{"formula": "NbWMoTe₆", "sg": "P3m1", "xc": "rev-vdW-DF2", "DOS within ~0.2 eV of E_F [states/eV per atom]": 0.403}
{"formula": "LaAuGa", "sg": "P6₃/mmc", "xc": "DFT (LDA)", "DOS within ~0.2 eV of E_F [states/eV per atom]": 0.733}
{"formula": "La₂FeScSe₆", "sg": "Fm3̄m", "case": "at 2 gigapascals", "xc": "DFT (PBEsol)", "DOS within ~0.2 eV of E_F [states/eV per atom]": 0.567, "spin polarization near the Fermi level [%]": -81.90, "highest spin magnetic moment among all atomic sites [μ_B]": 0.868}
{"formula": "V₃PdN", "sg": "Pm3̄m", "xc": "DFT (LDA)", "DOS within ~0.2 eV of E_F [states/eV per atom]": 0.945}